First-principles data

crystal & space group & system & functional & remark & result \\
\hline
Hf$_{4}$SSe$_{4}$Te$_{3}$ & P1, #1 & neutral V$_{Hf}$ defect (next to 2 S and 4 Se), supercell of 24 atoms & r²SCAN+D3(BJ)-ATM+SOC & doubtful: the cell, or its vacuum, may be too small for this result & near-Fermi-level density of states (DOS, window half-width ≈ 0.4 eV) 0.335 states/eV per atom \\
CuAsSe & Pnma, #62 & neutral V$_{Se}$ defect, supercell of 24 atoms & DFT (r2SCAN) & - & near-Fermi-level density of states (DOS, window half-width ≈ 0.4 eV) 0.144 states/eV per atom \\
Pd$_{2}$Pt$_{5}$Nb & I4/mmm, #139 & neutral Nb$_{Pd}$ defect, supercell of 32 atoms & hybrid DFT (HSE06) & - & near-Fermi-level density of states (DOS, window half-width ≈ 0.4 eV) 0.540 states/eV per atom \\
Nb6Mn5Ru & Immm & - & DFT (r2SCAN) & - & near-Fermi-level density of states (DOS, window half-width ≈ 0.4 eV) 0.442 states/eV per atom \\
Ga$_{9}$Ir$_{2}$Ba & P6/mmm, #191 & Pt$_{Ir}$ defect, 1 out of 4 & DFT (PBEsol) & - & near-Fermi-level density of states (DOS, window half-width ≈ 0.4 eV) 0.239 states/eV per atom \\
Ca2Zn2SiGe & P-6m2 & neutral Ge vacancy, 24-atom cell & DFT (LDA) & - & near-Fermi-level density of states (DOS, window half-width ≈ 0.4 eV) 0.373 states/eV per atom \\
Ag$_{3}$F$_{8}$ & P2$_{1}$/c, #14 & Hg$_{Ag}$ defect (site 1 of 2), 8.33% Hg-doped & DFT (r2SCAN) & - & near-Fermi-level density of states (DOS, window half-width ≈ 0.4 eV) 0.223 states/eV per atom \\
Zn$_{2}$Pt$_{7}$Ca$_{3}$ & C2/m, #12 & - & HISS & - & near-Fermi-level density of states (DOS, window half-width ≈ 0.4 eV) 0.366 states/eV per atom \\
AlRh$_{3}$Ca$_{2}$ & R-3m, #166 & neutral V$_{Al}$ defect, supercell of 24 atoms & DFT (PBEsol) & - & near-Fermi-level density of states (DOS, window half-width ≈ 0.4 eV) 0.763 states/eV per atom \\
Mn2Pd9Al & P4/mmm & neutral Pd vacancy (site 3 of 4), 48-atom cell & DFT (r2SCAN) & - & near-Fermi-level density of states (DOS, window half-width ≈ 0.4 eV) 0.720 states/eV per atom; DOS spin polarization near E$_{F}$ -11.87 %; net magnetic moment of the simulation cell (spin only) 38.48 μB; largest single-site spin moment (m$_{max}$) 4.268 μB \\
IrBaGe$_{3}$ & I4mm, #107 & - & optB88-vdW & - & near-Fermi-level density of states (DOS, window half-width ≈ 0.4 eV) 0.417 states/eV per atom \\
AgFrF$_{5}$ & C2/m, #12 & - & r²SCAN+SOC & doubtful: the k-points may have missed a band edge, or a crossing of bands & near-Fermi-level density of states (DOS, window half-width ≈ 0.4 eV) 0.069 states/eV per atom \\
BiMoTi$_{2}$ & P4/mmm, #123 & neutral V$_{Bi}$ defect, supercell of 32 atoms & DFT (LDA) & - & near-Fermi-level density of states (DOS, window half-width ≈ 0.4 eV) 0.766 states/eV per atom \\
AlCu$_{5}$Ni$_{2}$ & Pbam, #55 & neutral V$_{Ni}$ defect, supercell of 32 atoms & HSEsol & - & near-Fermi-level density of states (DOS, window half-width ≈ 0.4 eV) 0.254 states/eV per atom \\
IrCuIn4 & P4/mmm & neutral Cu vacancy, 24-atom cell & hybrid DFT (HSE06) & - & near-Fermi-level density of states (DOS, window half-width ≈ 0.4 eV) 0.381 states/eV per atom \\
AlNi$_{2}$Y$_{2}$ & Immm, #71 & - & BEEF-vdW & - & near-Fermi-level density of states (DOS, window half-width ≈ 0.4 eV) 0.805 states/eV per atom \\
Al$_{5}$Co$_{2}$Hf & I4/mmm, #139 & - & r²SCAN+rVV10 & - & near-Fermi-level density of states (DOS, window half-width ≈ 0.4 eV) 0.393 states/eV per atom \\
Pt$_{5}$Rh$_{3}$ & C2, #5 & neutral V$_{Pt}$ defect (next to 8 Pt and 4 Rh), supercell of 32 atoms & DFT (PBEsol) & - & near-Fermi-level density of states (DOS, window half-width ≈ 0.4 eV) 1.541 states/eV per atom \\
Ni$_{8}$TiHf & P4/m, #83 & - & hybrid DFT (HSE06) & - & near-Fermi-level density of states (DOS, window half-width ≈ 0.4 eV) 0.659 states/eV per atom; polycrystalline shear modulus in the Voigt-Reuss-Hill approximation 54.39 GPa; modulus of elasticity (Hill average) 149.3 GPa; VRH Poisson's ratio 0.372; longitudinal sound velocity v$_{l}$ (polycrystalline) 5.229 km/s; v$_{t}$ (polycrystal) 2.357 km/s \\
Pd$_{2}$Pt$_{9}$Ti & P4/mmm, #123 & - & r²SCAN+rVV10 & - & near-Fermi-level density of states (DOS, window half-width ≈ 0.4 eV) 1.063 states/eV per atom \\
AuRh$_{2}$Ti$_{3}$ & P4/mmm, #123 & - & DFT (r2SCAN) & - & near-Fermi-level density of states (DOS, window half-width ≈ 0.4 eV) 0.860 states/eV per atom; DOS spin polarization near E$_{F}$ 6.42 %; largest single-site spin moment (m$_{max}$) 0.770 μB \\
Na & Im-3m & - & DFT (r2SCAN) & - & near-Fermi-level density of states (DOS, window half-width ≈ 0.4 eV) 0.471 states/eV per atom \\
TiKCs$_{2}$F$_{6}$ & Fm-3m, #225 & neutral Cu$_{i}$ defect, supercell of 30 atoms & DFT (PBEsol) & - & near-Fermi-level density of states (DOS, window half-width ≈ 0.4 eV) 0.346 states/eV per atom; largest single-site spin moment (m$_{max}$) 0.626 μB \\
SnPdZr & P6$_{3}$/mmc, #194 & neutral V$_{Pd}$ defect, supercell of 36 atoms & hybrid DFT (HSE06) & - & near-Fermi-level density of states (DOS, window half-width ≈ 0.4 eV) 0.513 states/eV per atom \\
CuAgPt$_{2}$Sc$_{4}$ & R-3m, #166 & neutral V$_{Cu}$ defect, supercell of 32 atoms & DFT (PBEsol) & - & near-Fermi-level density of states (DOS, window half-width ≈ 0.4 eV) 0.735 states/eV per atom \\
WNb$_{3}$HfC$_{5}$ & R3m, #160 & Ti$_{Hf}$ defect, 1 out of 4 & rev-vdW-DF2 & doubtful: the cells may differ in a second way, such as a distortion that only some of them made, so their differences needn't come from the stated change & near-Fermi-level density of states (DOS, window half-width ≈ 0.4 eV) 0.338 states/eV per atom \\
ZrAuIn & P63mc & - & hybrid DFT (HSE06) & - & near-Fermi-level density of states (DOS, window half-width ≈ 0.4 eV) 0.231 states/eV per atom \\
Sn$_{4}$PdPtCa$_{2}$ & Amm2, #38 & Au$_{Pd}$ defect, 1 out of 4 & DFT (PBEsol) & - & near-Fermi-level density of states (DOS, window half-width ≈ 0.4 eV) 0.344 states/eV per atom \\
Nb$_{2}$Ba$_{3}$LiO$_{9}$ & P-3m1, #164 & neutral Li$_{Ba}$ defect (site 1 of 2), supercell of 45 atoms & HSEsol & - & near-Fermi-level density of states (DOS, window half-width ≈ 0.4 eV) 0.501 states/eV per atom \\
Co$_{2}$YP$_{2}$ & P4/nmm, #129 & - & DFT (PBEsol) & - & near-Fermi-level density of states (DOS, window half-width ≈ 0.4 eV) 0.530 states/eV per atom; DOS spin polarization near E$_{F}$ 7.95 %; largest single-site spin moment (m$_{max}$) 0.348 μB \\
Sn$_{4}$Zn$_{3}$AgCa$_{2}$ & C222, #21 & Pb$_{Sn}$ defect (site 2 of 3), 1 out of 12 & optB86b-vdW & - & near-Fermi-level density of states (DOS, window half-width ≈ 0.4 eV) 0.262 states/eV per atom \\
Bi$_{5}$Se$_{8}$ & F-43m, #216 & - & r²SCAN+rVV10 & doubtful: the average over energy may be far from the value at the Fermi level itself, and can even change the other way & near-Fermi-level density of states (DOS, window half-width ≈ 0.4 eV) 0.361 states/eV per atom \\